We ran DFT-r2SCAN on TaWCr₂P₄ in Amm2, #38 (external pressure of 6 GPa) and found that its longest distance from Cr to its first shell of neighbours is 2.362 Å and its change in volume is -2.678 %.